Computed values

1. pristine Ag(111), surface Ag atom (bonded to 9 Ag, and to Cl of the adsorbate; level with the adsorbate-free surface's top heavy atom; one of 3 alike) beside the adsorbed product of the step TiCl4 → TiCl3* + Cl*, adsorbed at an areal density of 0.87/nm²: r2SCAN+rVV10 (remark: the product may have lower forms) shortest bond length Ag-Ag 2.84 Å, longest bond length Ag-Ag 3.01 Å, bond length Ag-Cl (to the adsorbate) 2.65 Å